Computed values

Q: What does r2SCAN+rVV10 give for the band of the bend of OH bonded to Si (one mode per cell) at the reacting site before the step Hf-O-H* + SiH(NMe2)3 → Hf-O-SiH(NMe2)2* + HNMe2 (earlier: HfCl4 binds at O-H and loses Cl as HCl, then H2O replaces the grafted group's Cl with OH, releasing HCl (three times)) on OH-terminated α-cristobalite SiO₂(101) with 4.9 single Si-OH groups per nm² (computational cell 1.6 nm² in area) (remark: such values missed their lab check in r2SCAN+rVV10)?
A: The harmonic frequency ω is 1087 cm^-1 and the harmonic freq. (deuterated, H → D) is 808 cm^-1.